DFT results

MoPd6Al (P4/mmm) | LDA (VWN) | average DOS within approximately ±0.4 eV of the Fermi level 0.741 states/eV per atom | maximum atom-resolved spin moment 0.001 μ_B
MnPtRhPd6 (Cm) | LDA (remark: not the ground state) | magnetic moment 0.45 μ_B/atom
MgMoO4 (C2/c) | rVV10 | heat of formation -2.45 eV atom⁻¹ [lab value: MgMoO4 (C2/m): formation enthalpy = -329.9 kcal/mol (298 K)]
In₃Ru₂Sc₃ (P6̄2m, No. 189) | PBEsol | average DOS within approximately ±0.4 eV of the Fermi level 0.693 states/eV per atom
Ag₃Au₂ (I4/mmm, No. 139), Li atom occupying an Ag lattice site (next to 8 Ag and 4 Au), 1 in 15 | PBEsol | substitution energy -0.78 eV
Nb₅Ba₂O₉ (P4/mmm, No. 123), Fe atom occupying a Nb lattice site (4-fold site), 1 in 10 | r2SCAN | lattice parameter along the a axis 4.156 Å | lattice parameter c 12.21 Å | average nearest-neighbor distance at the 4-coordinate dopant site 2.072 Å | volume change per atom -1.403 %
Na2Li2HfO4 (C2/m), (001) surface, 12.2 Å film | HSE06 | calculated E_gap 4.27 eV
RuNi2Cu (R3m) | PET-OMat-S (machine-learned potential) | heat of formation 0.14 eV atom⁻¹
Al₂In₂CaSrTe₄Se₄ (P2, No. 3) | r2SCAN | heat of formation -1.10 eV atom⁻¹
AlZnCu₄ (C2/m, No. 12) | LDA | average DOS within approximately ±0.2 eV of the Fermi level 0.261 states/eV per atom
CrBaS₃(101̄0) slab (P6₃/mmc, No. 194), 5.7 Å film | PBEsol+SOC | vacuum work function 4.01 eV
In4Sb3Se (I-42m), neutral In-on-Sb antisite (site 1 of 2), 32-atom cell, from the pure elements | r²SCAN+D3(BJ) (remark: doubtful: it includes the strain energy of another functional's geometry) | formation energy E_f -0.42 eV
In₈AgCu₃Au₂ (P1, No. 1) | MACE-MPA-0 (machine-learned potential) | polycrystalline transverse sound velocity 1.377 km/s | Debye temperature derived from elastic moduli 166.2 K
CoLaGe₂, (001) surface slab, about 8 Å thick, with Fe for the outermost Co | PBEsol | average DOS within approximately ±0.2 eV of the Fermi level 0.644 states/eV per atom | spin polarization near the Fermi level -8.84 % | maximum atom-resolved spin moment 2.259 μ_B
A15 triniobium germanide (Pm3̄n, No. 223) | r2SCAN | average DOS within approximately ±0.4 eV of the Fermi level 1.062 states/eV per atom
Cu2HgSnS4 (I-42m) | LDA | calculated HOMO-LUMO gap 0.037 eV
InAl4P5 (I-4) | PBEsol | V/N 21.3 A^3/atom
Co₂Lu₂Y₂Mg₃ (P2/m, No. 10) | PET-OMat-S (machine-learned potential) | polycrystalline transverse sound velocity 2.065 km/s | Debye temperature derived from elastic moduli 239.5 K
TaRh2Ni (P4/mmm), neutral Rh vacancy, 32-atom cell, from the pure elements | HSE06 (remark: doubtful: it includes the strain energy of another functional's geometry) | formation energy E_f 2.60 eV
cotunnite-type manganese difluoride(001) slab, 10.3 Å film | PBEsol (remark: not the ground state; doubtful: the cells may differ in a second way, such as a distortion that only some of them made, so their differences needn't come from the stated change) | ionisation energy 5.34 eV
HBiSe2O6 (Cmc21), sheet, 3 layers | PBEsol+D3(BJ) (remark: doubtful) | E_vac − E_CBM 2.96 eV
Ge₈SSe₆Te (P1, No. 1) | PBE0 (remark: doubtful) | calculated largest eigenvalue gap in the neighborhood of the Fermi level 0.926 eV | calculated HOMO-LUMO gap 0.926 eV
calcium dioxide(010) slab (Pna2₁, No. 33), 7.2 Å film | SCAN | ionisation energy 4.41 eV
WNbS₂Se₂ (P3m1, No. 156) | LDA | average DOS within approximately ±0.4 eV of the Fermi level 0.391 states/eV per atom
GeSeTe (P3m1, No. 156), nanosheet, 3 layers | LDA (remark: doubtful) | vacuum work function 5.22 eV
Rh₆VTi₅(001) slab (Immm, No. 71), 18.1 Å film | r2SCAN | average distance from each atom to its closest neighbor 2.574 Å | slab thickness between the outermost nuclei 16.62 Å | shortest interatomic distance 2.474 Å
Sb₂Se₂Te (R3̄m, No. 166) | HSEsol | calculated largest eigenvalue gap in the neighborhood of the Fermi level 0.673 eV | calculated HOMO-LUMO gap 0.673 eV
IrRu(112̄0) slab (P6̄m2, No. 187), 6.8 Å film | HSE06 | average DOS within approximately ±0.2 eV of the Fermi level 0.960 states/eV per atom
Pd₃Te₄ (C2/m, No. 12) | r²SCAN+D3(BJ) | average DOS within approximately ±0.4 eV of the Fermi level 0.409 states/eV per atom
GaZr₄GeC₂ (P6̄m2, No. 187), neutral interstitial Zr, 32-atom cell, from the pure elements | BEEF-vdW (remark: doubtful: it includes the strain energy of another functional's geometry) | formation energy E_f 1.50 eV
WCs₂O₂F₄(010) slab (C2/m, No. 12), 6.1 Å film | MACE-MPA-0+D3(BJ) (machine-learned potential) | surface energy σ 0.38 J/m^2
NiPt₄IrSi₄ (Pm, No. 6) | HISS+SOC | calculated E_gap 0.00 eV